Calculations on LuSc2InGaN5 (Imm2) with SevenNet-0+D3(BJ) (machine-learned potential) (remark: doubtful: the cell and its end members may not have kept one structure) yield an energy of mixing from Sc3InGaN5 and Lu3InGaN5 in the Imm2 structure of 7.881 meV/atom.